{"formula": "monoclinic HfO2", "sg": "P21/c", "case": "Rh on Hf's site, charge 0, spin 1/2, about C1 symmetry, nucleus: O with 1 Rh at 1.96 Å and 2 Hf at 2.07 to 2.09 Å, 1.96 Å from the atom with the most spin", "xc": "DD-PBE0 on HSE06 geometries", "isotropic ¹⁷O hyperfine coupling a [MHz]": -0.71, "axial ¹⁷O hyperfine coupling b (A∥ = a + 2b) [MHz]": -3.83, "quadrupole coupling eQVzz/h of ¹⁷O [MHz]": -6.54, "net spin on the atom (in its Voronoi cell) [electrons]": 0.002}
{"formula": "alpha-aluminium oxide", "sg": "R3̄c", "case": "magnesium atom occupying an aluminum lattice site neighboring a magnesium atom occupying an aluminum lattice site, charge -1, spin 1/2, about C1 symmetry, nucleus: O with 3 Al at 1.84 to 1.92 Å and 1 Mg at 2.13 Å, 2.55 Å from the atom with the most spin", "xc": "r2SCAN on HSE06 geometries", "remark": "in a test radical the isotropic part was over 25% off the all-electron value", "isotropic ¹⁷O hyperfine coupling a [MHz]": -9.77, "axial ¹⁷O hyperfine coupling b (A∥ = a + 2b) [MHz]": -10.2}